DFT results

With PBEsol + transition-state theory with r²SCAN vibrations, we obtain for Pt2Al3 [#164] (at stoichiometry) (remark: the same calculation in r2SCAN missed its lab check on diffusion in compounds; a lower path may exist) a local Arrhenius slope −k_B ∂ln D/∂(1/T) at 300 °C for net-transport, non-tracer D of Al along c of 1.81 eV, a log10 D_Al (cm²/s) at 100 °C, ∥ c, net transport, not tracer of -26.0, a log10 D_Al (cm²/s) at 300 °C, ∥ c, net transport, not tracer of -17.4 and a log10 D_Al (cm²/s) at 400 °C, ∥ c, net transport, not tracer of -15.1.
Calculations on a pair of neutral Ar and Sn atoms in vacuum (lowest electronic state found, head-on collision, vs. center-of-mass energy) with scalar-relativistic PBE0 (remark: not checked against measurements) yield a turning-point distance for a collision energy of 1 eV of 2.323 Å, a turning-point distance for a collision energy of 3 eV of 2.044 Å, a turning-point distance for a collision energy of 10 eV of 1.726 Å, a turning-point distance for a collision energy of 30 eV of 1.434 Å, a turning-point distance for a collision energy of 100 eV of 1.109 Å and a turning-point distance for a collision energy of 300 eV of 0.833 Å.
Calculations on the reaction Ta(NMe2)5 → C10H29N5Ta* + H* (by C-H scission; Ta(NMe2)5 = pentakis(dimethylamido)tantalum) at a full inhibitor layer of butanethiol (bound by BuSH → C4H9S* + ½ H2; 6.1 per nm²) on bare Cu(111) (1.48 nm² cell, gas at 10 Pa) with transition-state theory on rev-vdW-DF2//r²SCAN+rVV10 (remark: not checked against measurements; a surface atom is drawn up, over an unknown barrier; from a constrained structure, not a true saddle; the final products' energy is unknown; with estimated vibrations) yield a log10 of the net turnover frequency in s⁻¹ at 150 °C, neglecting competing reactions of -58.0, a log10 of the net turnover frequency in s⁻¹ at 250 °C, neglecting competing reactions of -47.2 and a log10 of the net turnover frequency in s⁻¹ at 350 °C, neglecting competing reactions of -39.9.
Calculations on β-Ga2O3:Zr (C2/m, [Zr] = 6.3×10²⁰ cm⁻³, on 1.67% of Ga sites) (charge-neutral periodic doping, site bonded to 6 oxygen atoms, cell fixed to the undoped r2SCAN lattice, no spin-orbit interaction) with TASK on r²SCAN geometries (remark: the same calculation in HSE06 missed its lab check) yield a calculated shift in bandgap energy from the undoped to the doped crystal (host-like band edges) of 0.036 eV.
Calculations on Al migration by the vacancy mechanism in NbN [P-6m2] (on N's site, paired with a vacancy of N) with r2SCAN yield a q_Bader(Al) at the transition state of 1.25 e, an Al magnetic moment at the saddle point of 0.03 μ_B, a V_rel (saddle point) of 15.1 Å^3, a nearest aluminum-niobium distance at the transition state of 2.34 Å and a nearest aluminum-nitrogen distance at the transition state of 2.95 Å.
With ωB97M-V//r²SCAN+rVV10, we obtain for SF6 adsorbed on bare MgO(100) (coverage 0.71 per nm², intact) (remark: not checked against measurements) an E_ad (negative values indicate attraction to the surface) of -0.26 eV.
Calculations on Hf on Ir's site at the top of the slip by 1/6[11-2] on (111) in Ir [Fm-3m] with PBEsol on r²SCAN geometries (remark: not checked against measurements) yield a segregation energy at the site closest to the fault plane (negative = bound) of -0.203 eV.
Calculations on the reaction Hf(NMe2)4 → C8H23HfN4* + H* (by C-H scission; Hf(NMe2)4 = tetrakis(dimethylamido)hafnium) at a full inhibitor layer of trimethoxy(propyl)silane (bound by Si(nPr)(OMe)3 → SiC5H13O2* + CH2O* + ½ H2; 2.0 per nm²) on bare Mo(110) (1.54 nm² cell, gas at 10 Pa) with transition-state theory on optB88-vdW//r²SCAN+rVV10 (remark: not checked against measurements; assumes that the H is carried off; the inhibitors move aside, over an unknown barrier; with estimated vibrations) yield a log10 of the net turnover frequency in s⁻¹ at 150 °C, neglecting competing reactions of -7.8, a log10 of the net turnover frequency in s⁻¹ at 250 °C, neglecting competing reactions of -7.5 and a log10 of the net turnover frequency in s⁻¹ at 350 °C, neglecting competing reactions of -7.3.
Calculations on an isolated pair of neutral Mg and Ti atoms (lowest electronic state found, spin-unrestricted) with scalar-relativistic ωB97M-V (remark: unlike r2SCAN's) yield a net number of unpaired spins at a separation of 1.4 Å of 0.00 and a net number of unpaired spins at a separation of 1.5 Å of 0.00.
With r²SCAN+rVV10, we obtain for CH4 adsorbed on bare hexagonal La2O3(0001) (coverage 0.83 per nm², intact) a surface distortion energy of 0.00 eV, a distortion energy of the adsorbate, E_dist,ads of 0.00 eV, an interaction energy between the deformed adsorbate and the deformed surface of -0.21 eV, a nonlocal dispersion component of E_ads of -0.11 eV, a change in zero-point vibrational energy on adsorption of 0.03 eV and a largest harmonic wavenumber of the adsorbed species of 3139 cm^-1.
With r²SCAN+rVV10, we obtain for an unsupported (101) nanosheet comprising 8 cationic layers of orthorhombic Pca21-HfO2 (c-axis polarization, 1 HF added to each side of the slab, in-plane cell area 36 Å²) (remark: not checked against measurements; includes the effect of the field from its faces' net charge) an excess stress per surface in the direction of the 5.01 Å cell edge (positive values tensile) of -2.98 N/m, an excess stress per surface transverse to the 5.01 Å cell edge (positive values tensile) of 1.65 N/m and an excess shear stress per face along the 5.01 Å cell edge (absolute value) of 0.55 N/m.
Calculations on an In atom (with a share of the trapped electrons; neighbours O at 2.16, 2.18 and 2.19 Å; nearest metal Ga at 3.07 Å; 2.86 Å from the defect) at interstitial H (charge -1; as a hydroxyl; nearest metals Zn at 2.4 Å, In at 2.7 Å, Zn at 2.8 Å, In at 2.9 Å and In at 2.9 Å) in low-density a-InGaZnO4 (ρ = 5.24 g/cm³) with r2SCAN (remark: a learned potential made the glass; it may ionize in a larger cell; metals trap two of the electrons, and in HSE06 such forms are almost never as stable as charge +1) yield an excess s-electron population in the atomic sphere over that of the same atom in the absence of the defect of 0.20.